{"formula": "the reaction SiH3N(CH3)2* → SiH2N(CH3)2* + H* on Mo(111)", "xc": "r2SCAN+rVV10//rev-vdW-DF2", "remark": "the same calculation in rev-vdW-DF2 missed its lab check; it probably has a faster way to split", "barrier height from the adsorbed reactant to the transition state [eV]": 0.03, "E_TS − E(gas-phase reactant) [eV]": -2.54}
{"formula": "the reaction Ru(CH2CHCH2)(CH2CHCH)(cod)* → Ru(CH2CHCH2)(cod)* + CH2CHCH* on Ru(0001)", "case": "cod: 1,5-cyclooctadiene", "xc": "rev-vdW-DF2", "remark": "this method missed its lab check", "barrier height from the adsorbed reactant to the transition state [eV]": 0.71}
{"formula": "C–H activation step 1,3-CHD(ad) → c-CH2CHCHCHCHCH(ad) + H(ad) on rhodium (111)", "case": "chd: 1,3-cyclohexadiene", "xc": "RPBE//rev-vdW-DF2", "remark": "the saddle is mainly another motion than the bond's breaking", "barrier height from the adsorbed reactant to the transition state [eV]": 0.31, "E_TS − E(gas-phase reactant) [eV]": -0.39}